LAK + Boltzmann transport with a constant mean free path run on YPt2Si (Pnma), r2SCAN structure, axes c < b < a (remark: the same calculation in r2SCAN missed its lab check) finished: apparent carrier density from the size of the mean Hall coefficient at 295 K = 1.34 ×10²² cm⁻³, Hall mobility at 295 K per nm of mean free path = 1.96 cm²/(V s)
PBEsol on HSE06 geometries run on Si, substitutional Ga dopant neighboring Fe in an interstitial position, charge state 0, total spin 3/2, approximate point group C3v finished: net spin on all the Fe atoms = 2.22 electrons, net spin on all the Ga atoms = 0.08 electrons, net spin on all the Si atoms = 0.70 electrons
r2SCAN+rVV10 run on bare Mo(110) slab, reaction HfCp(NMe2)3 → C11H22HfN3* + H* (by C-H scission; HfCp(NMe2)3 = (cyclopentadienyl)tris(dimethylamido)hafnium), supercell area of 1.12 nm² (remark: not checked against measurements) finished: reaction energy (from the separated reactants to the adsorbed products) = -4.06 eV
r2SCAN+rVV10 run on adsorption structure of N2 on bare, non-hydroxylated m-ZrO2(-111), molecular adsorption, coverage 0.75 nm⁻² finished: shortest bond from adsorbate N to surface Zr = 2.58 Å, largest change in N-N bond length on adsorption = 0.000 Å
r2SCAN+rVV10 run on a 4-atom Ni cluster on bare TiN(100), lowest heaped or upright form finished: shortest Ni-Ni distance within the cluster = 2.25 Å, shortest distance to a surface N atom = 1.80 Å, net Bader charge on the cluster = -0.47 e, net Hirshfeld spin moment on the cluster = 0.9 μB, adhesion energy against the free cluster frozen in this shape (positive if bound) = 6.94 eV
r2SCAN-D4//ωB97X-D3(BJ) run on gas-phase ion-pair formation e⁻ + WMe → W⁺ + CH3⁻ + e⁻ (remark: not checked against measurements) finished: thermochemical threshold energy at 0 K = 10.59 eV
r2SCAN with semicore states run on amorphous InGaZnO_x (In/Ga/Zn molar ratio 2/1/3), O atom (bonded to 1 In, 1 Ga and 1 Zn at 1.86 to 2.17 Å), non-defective cell, melt-quench realization 1 (remark: such values missed their lab check; a learned potential made the glass) finished: quadrupole coupling C_Q of ¹⁷O = 2.87 MHz
ωB97X-D3(BJ) run on gas-phase reaction MoCl5 + Si(OH)2(OSiH3)2 → Mo(OSi(OH)(OSiH3)2)Cl4 + HCl, second reactant: a molecular model of a geminal silanol; surface modeled: silica finished: Mo-Cl distance (reacting bond in the first reactant) = 2.28 Å, Mo-Cl Mayer bond order (reacting bond in the first reactant) = 1.13, Hirshfeld charge on the Mo in the first reactant = 0.65 e, H-O distance (reacting bond in the second reactant) = 0.96 Å, H-O Mayer bond order (reacting bond in the second reactant) = 0.93